DFT results

r2SCAN+U run on Ni1 O2 Zn1 (C2/m) finished: formation energy per atom = -1.4 eV atom⁻¹
hybrid DFT (HSE06) run on Ce1 Cu1 Se2 (P21/c) finished: calculated VBM–CBM gap = 1.7 eV